1. LaPrAl2O6 (I-42m, #121), plane: (0 0 1), along: 4 1 0: r²SCAN ideal shear stress τ_max 27.3 GPa, shear strain at peak stress 20 %
2. NbVO4F2 (P21/c, #14): r2SCAN+rVV10 formation energy from the elements -2.90 eV/atom
3. LiBaAs (P-6m2, #187): r2SCAN+rVV10 modulus of rigidity 26 GPa, E-modulus 63 GPa
4. Cu7O3 (Pmmm, #47): r²SCAN D_calc 7.40 g/cc, cohesive energy 4.00 eV/atom, Fermi-level density of states 0.18 per eV per atom
5. TiTcO4 (P-421m, #113): r2SCAN+U bulk modulus K 242 GPa
6. Li2O (Fddd, #70): r²SCAN D_calc 1.99 g/cc, ΔE vs. competing phases 343 meV/atom, cohesive energy 3.64 eV/atom [measured: Li2O (Fm-3m): density = 2013 kg/m³ (298 K); Li2O (antifluorite, Fm-3m): cohesive energy = 279.5 kcal/mol]
7. Mg3B2N4 (P21/c, #14): r²SCAN net spin moment 0.00 μB/atom
8. Pt2ZrSe4 (I41/a): r2SCAN+rVV10 V/N 20.6 Å³ per atom
9. BeAl2O4 (Pnma): r²SCAN computed hydrostatic band-gap deformation potential (∂E_g/∂ ln V) -12.25 eV, pressure coefficient of the energy gap (dE_g/dp) 51.7 meV per GPa, computed direct-gap volume deformation potential a_V -12.25 eV
10. Ba3RuO5 (Pnnm, #58): PET-OMat, harmonic, on a structure that the potential relaxed and DFT didn't lowest Γ-point optical phonon frequency from a machine-learned potential (negative if imaginary) 50 1/cm, ML-potential frequency of the top Gamma-point phonon excluding the LO shift 506 1/cm, lowest phonon frequency at cell-doubling wavevectors from a machine-learning potential (negative if imaginary) 30 1/cm, most negative phonon frequency (MLIP, 0 if no imaginary modes) 0 1/cm, phonon ω_max (MLIP) 585 1/cm, average phonon frequency from a machine-learning interatomic potential 233 1/cm
11. GaSi3 (P3, #143): r²SCAN computed band-gap energy 0.00 eV
12. Ti3P-type Nb3Si: r²SCAN modulus of rigidity 78 GPa, E-modulus 205 GPa
13. FeO (P42/mmc, #131): r2SCAN+U computed minimum direct band gap 1.42 eV
14. CsMo2Br7 (I41/amd): r2SCAN+U+rVV10 computed band-gap energy 2.05 eV
15. Y2Mg2RhIr4Zn3 (Pm): r²SCAN D_calc 10.68 g/cc, ΔE vs. competing phases 32 meV/atom, cohesive energy 4.77 eV/atom, Fermi-level density of states 0.50 per eV per atom
16. polylithionite-1M (KLi2AlSi4O10F2) (C2, #5), (001) surface, another cut: r2SCAN+rVV10 (remark: may be polar) surface energy σ 1.19 J m⁻²
17. Ni3PdPt2 (P4/mmm, #123): r²SCAN computed band-gap energy 0.00 eV
18. Tl2HgCd3Te5 (Cm): r²SCAN electronic part of the relative permittivity at the r²SCAN level 10.53
19. Ba8Ca4Ru4Sb13 (P-1, #2): r²SCAN V/N 32.8 Å³ per atom
20. Fr2InCmCl6 (Fm-3m, #225): HSEsol V/N 36.7 Å³ per atom
21. NbRe2Rh5 (Pmmn, #59): r²SCAN bulk modulus K 308 GPa
22. Ca2NiAg (P2/m, #10): r²SCAN (remark: the magnetic order is undecided) maximum local moment m_max 0.20 μB, magnetisation μ_0M 0.02 T, magnitude of the spin polarisation P at the Fermi energy 21 %, E(lowest non-FM order) − E(FM) 0.0 meV per magnetic atom
23. HfTiMn3Si (R3m, #160), double counting: fixed, bands: pbesol, kelvin: 600: PBEsol+DMFT at 600 K with a fixed double counting, paramagnetic computed paramagnetic-phase band gap from dynamical mean-field theory 0.0 eV, effective mass enhancement from dynamical mean-field theory 2.02, electronic specific heat coefficient γ per formula unit from dynamical mean-field theory 32.2 mJ/(mol K²), largest long-lived local moment along one axis in paramagnetic DMFT 0.96 μB, largest unscreened (instantaneous) local moment along one axis within DMFT 2.25 μB
24. SnWSe5 (P1, #1): r2SCAN+rVV10 V/N 28.0 Å³ per atom